DFT results

According to PBE0-D3(BJ)//ωB97X-D3(BJ), the gas-phase ion-pair formation e⁻ + HfCp(NH2)3 → Hf(NH2)3⁺ + Cp⁻ + e⁻ (remark: not checked against measurements) has a 0 K thermochemical limit for the reaction of 8.26 eV.

According to HISS, interstitial O in alpha-quartz SiO2 [P3221] (net spin 1 μB at charge -1 and 0 μB at charge -2, in a metastable form at charge -1) has a generalised configuration coordinate offset ΔQ between the -1 and -2 charge states of 4.13 amu^½ Å and a maximum ionic displacement between the -1 and -2 charge states of 0.33 Å.

According to LAK on r2SCAN geometries, an O atom (bonded to 2 In and 2 Ga; 3.09 Å from the defect) at an O vacancy (charge 0; the missing O was bonded to 1 In and 2 Ga; nearest metals Ga at 1.6 Å, In at 2.2 Å, Ga at 3.1 Å, Ga at 3.7 Å and In at 3.8 Å) in In-Ga-O in the amorphous phase (In:Ga at. ratio 1:1) (remark: such values missed their lab check; a learned potential made the glass) has an electric quadrupole coupling constant C_Q of the O-17 nucleus of 2.52 MHz.

At the r2SCAN+rVV10 level, pseudomorphic Re on Ir(100) shows a coherency strain relative to fcc (100) with the same volume per atom (tensile positive) of -1.2 %.

At the r2SCAN+rVV10 level, a polar tetragonal (P4mm) BaTiO3(001) slab between the (001) faces of two short-circuited platinum electrodes (17 cation planes thick, ending in TiO2, at -2% biaxial strain, fcc Pt strained to fit the film, abrupt single-domain model) (remark: not checked against measurements; sensitive to the k-mesh; carriers spilled into the film in r2SCAN+rVV10, so barriers and fields reflect a pinned band edge, not the interface) shows an electric displacement at the centre of the film of 38.3 μC/cm².

At the LAK on r2SCAN geometries level, an In atom (neighbours O at 2.12, 2.15, 2.17 and 2.26 Å; H at 1.85 Å; nearest metal Zn at 3.14 Å; 1.85 Å from the defect) at an O vacancy holding two H (charge 0; as two H on metals; the missing O was bonded to 1 In, 1 Ga and 1 Zn; nearest metals Zn at 1.9 Å, Ga at 1.9 Å, In at 2.3 Å, Zn at 3.4 Å and Zn at 3.5 Å) in amorphous multicomponent oxide with In, Ga and Zn cations in a mole ratio of 5:1:6 (remark: such values missed their lab check, which had only other elements; a learned potential made the glass) shows a ¹¹⁵In NQCC (C_Q) of -172 MHz and an asymmetry parameter η of the electric field gradient tensor of 0.67.

At the PBEsol on HSE06 geometries level, N_i in β-Ga2O3 [C2/m] (charge 0, spin 1/2, about C1 symmetry, nucleus: N with 1 O at 1.32 Å and 2 Ga at 1.89 to 1.94 Å, part of the defect and with the most spin) shows a ¹⁴N isotropic hyperfine coupling constant of 19.1 MHz, an axial part b of the ¹⁴N hyperfine interaction (A∥ = a_iso + 2b) of 31.9 MHz, a CQ(¹⁴N) of -3.73 MHz and a local spin population from Voronoi analysis of 0.610 electrons.

At the PBEsol level, the antipolar Pbca phase of ZrO2 with Ca substituted on 3.12% of the cation sites and 1.56% of the O sites vacant for charge compensation (clamped to the polar phase's (001) plane at +1% biaxial strain, in its own lowest orientation, one quasi-random Zr31CaO63 cell) (remark: not checked against measurements) shows a smallest of the three pseudocubic lattice parameters of 4.995 Å, an intermediate pseudocubic lattice constant of 5.105 Å and a max(apc, bpc, cpc) of 5.312 Å.